Calculated properties

At the PET-OMat-S (machine-learned potential) level, rhombohedral Al3AuZr2 (R-3m, rhombohedral) shows a heat of formation of -0.63 eV per atom.

According to PBEsol, rhombohedral Hf7Pb2O16 (R-3, rhombohedral) (+1.8% [1-100]/[0001] shear strain) has an E_strain of 1.203 meV per atom and a shear stress σs of 1.710 GPa.

According to TASK, orthorhombic Al2Mn3B2 (Cmmm, orthorhombic) (AFM, alternating (001) planes) has a magnetic moment per atom of 0.00 Bohr magnetons per atom.

According to HSE06, SrAuSn3 (I4mm) has a calculated band-gap energy of 0.00 eV.

At the sX-LDA level, ZnTeSe2 (C2/m) shows a calculated band-gap energy of 0.00 eV.

At the PET-OMAD-S (machine-learned potential) level, orthorhombic PdPtSi (Pnma, orthorhombic) shows a bulk modulus B of 205 GPa.

At the PBEsol level, orthorhombic Al5FePdSr (Imm2, orthorhombic) shows a bulk modulus B of 75 GPa.

According to r2SCAN, Li7TaO6 (R3) (+0.75% shear strain between [0001] and [11-20]) has a calculated band-gap energy of 4.97 eV.